Simulation summary

We ran r2SCAN+rVV10 on BaS₃ (P4̄2₁m) and found that its Eb (lowest exciton, electronic + ionic screening) is 0.1051 eV, its radius of the lowest-energy exciton including ionic screening is 7.7 Å, its relative lowering of the binding energy Eb of the lowest-lying exciton, direct or indirect, by lattice polarization is 40 % and its upper phonon energy cutoff capturing nine-tenths of the lattice contribution to screening is 30 meV.